clean Si(001) 2×1, reaction PH3(g) → PH2* + H* (dissociative adsorption) at facing atoms of two dimer rows (bare Si and bare Si), A = 2.36 nm² per surface cell | rev-vdW-DF2//r²SCAN+rVV10 (remark: r2SCAN+rVV10 missed its lab check on barriers; a state with two lone dangling bonds may have a lower, spin-polarized form) | energy barrier measured from the adsorbed state 0.33 eV | transition-state energy relative to the separated reactants -0.81 eV | reverse reaction barrier 0.94 eV
clean (100) surface of TiN, reaction [C4H10O3Si]H* + Ru(EtCp)2 → [C4H10O3Si]Ru(EtCp)* + EtCpH (Ru(EtCp)2 = bis(ethylcyclopentadienyl)ruthenium) at a full inhibitor layer of butyltrihydroxysilane (bound by Si(nBu)(OH)3 → SiC4H11O3* + ½ H2; 5.6 per nm²), A = 1.78 nm² per cell | optB88-vdW//r²SCAN+rVV10 (remark: not checked against measurements; from a constrained structure, not a true saddle; its electronic state is in doubt) | reaction barrier from the adsorbed state 8.86 eV
a-WO3 with 4.1 OH/nm² (W native oxide model), reaction O-H* + Ru(C6H6)(chd) → O-Ru(C6H6)(chd·H)* (Ru(C6H6)(chd) = (benzene)(1,3-cyclohexadiene)ruthenium), A = 1.46 nm² per cell | optB88-vdW//r²SCAN+rVV10 (remark: r2SCAN+rVV10 missed its lab check on barriers; a lower path may exist; one patch of a glass that a learned potential made; the saddle may be that of another motion) | reaction barrier from the adsorbed state 0.40 eV | transition-state energy relative to the separated reactants -0.75 eV
amorphous TiO2 surface with an OH density of 4.1 nm⁻², reaction aniline → aniline* (which only swaps a proton with the surface), A = 1.46 nm² per cell | HSE06-D3(BJ)//r²SCAN+rVV10 (remark: r2SCAN+rVV10 missed its lab check on barriers; one patch of a glass that a learned potential made; the saddle may be that of another motion; the step only swaps a proton, and leaves the molecule whole) | reaction barrier from the adsorbed state 1.30 eV | transition-state energy relative to the separated reactants -0.15 eV
Si0.5Ge0.5(100) surface with OH on the Si atom and H on the Ge atom of every dimer, on alternating sides of the dimer row, etch step (*Ge)(*GeH)(*Si)Si(OH) + HCl(g) → (*Ge)(*GeH)(*Si)SiCl + H2O(g) (HCl replacing OH), initial d(Si–O) = 1.66 Å, d(Si–Si) = 2.36 Å, d(Si–Ge) = 2.40 and 2.47 Å at the reacting Si, 1.66 Å bond cleaved, 1.22 nm² supercell | r²SCAN+rVV10 (remark: this method missed its lab check on barriers; one random arrangement of the alloy) | activation energy Ea with respect to the adsorbed reactant state 0.81 eV | transition-state energy relative to the separated reactants 0.32 eV | reverse activation energy relative to the adsorbed products 0.97 eV
pristine Mo(110), reaction SiMe2(nOct)(NMe2) → C12H28NSi* + H* (by C-H scission; SiMe2(nOct)(NMe2) = (dimethylamino)dimethyl(octyl)silane), A = 1.54 nm² per cell | optB88-vdW//r²SCAN+rVV10 (remark: r2SCAN+rVV10 missed its lab check on barriers; crowded by its periodic images) | reaction barrier from the adsorbed state 0.56 eV | transition-state energy relative to the separated reactants -1.44 eV
hydroxylated MgO(111) with 13.1 bridging OH per nm², reaction O-H* + HfCl4 → O-HfCl3* + HCl (first ligand exchange), A = 0.91 nm² per surface cell | r²SCAN+rVV10 (remark: this method missed its lab check on barriers) | energy barrier measured from the adsorbed state 0.49 eV | transition-state energy relative to the separated reactants -2.03 eV | reverse activation energy from the adsorbed products 0.44 eV
beta-Si3N4 (0001) surface, 6.0 NH2/nm² + 6.0 NH/nm², reaction N-H* + SiMe3Cl → N-SiMe3* + HCl (first ligand exchange), A = 1.50 nm² per surface cell | rev-vdW-DF2//r²SCAN+rVV10 (remark: r2SCAN+rVV10 missed its lab check on barriers) | energy barrier measured from the adsorbed state 1.04 eV | transition-state energy relative to the separated reactants 0.64 eV | reverse barrier relative to an intermediate state 0.53 eV | energetic span of the reaction path, desorption included (largest rise from any state to a later one) 1.04 eV